Simulation summary

MoO₆W (P4cc), -1% isotropic strain within the (001) plane / GGA-PBE (remark: doubtful: the result may have an error that comes from the set-up or the analysis) / conduction-band effective mass: 0.25 mₑ
B2 TiRh (Pm-3m) / optB88-vdW / mean density of states in a window of roughly ±0.2 eV centred on E_F: 1.563 states/eV per atom
Sr2PbTiO6 (P4mm) / GGA-PBEsol / mean atomic volume: 15 Å3/atom
24R-CSi (R3m) / DFT-LDA / E_f: -0.3 eV atom⁻¹; vs experiment: CSi (phase not stated): formation enthalpy = -62.76 kJ/mol (298 K)